Calculated properties

Within r2SCAN+rVV10, VReS2Te2 (space group Pm) is found to have a DOS near EF (about ±0.4 eV) of 0.453 states/eV per atom.